Computed values

Ag1 C4 In1 N4 (P-43m)
functional: r2SCAN+D3(BJ)-ATM
volume per atom: 26.0 Å³/atom

K4CaSnSe2Te2 (Pm)
functional: mBEEF
volume per atom: 41.9 Å³/atom